First-principles data

(11-20)-oriented Au3AgIn surface (P3m1, trigonal), 6.9 Å thin film / r2SCAN (remark: doubtful) / density of electronic states g(E) within roughly 0.2 eV on either side of the Fermi level 0.382 states/eV per atom
B20 MnSi (P213), (001) surface, 4.5 Å film / LDA / density of electronic states g(E) within roughly 0.2 eV on either side of the Fermi level 0.638 states/eV per atom / spin polarization P close to the Fermi level -20.79 % / largest atomic spin magnetic moment 3.206 μB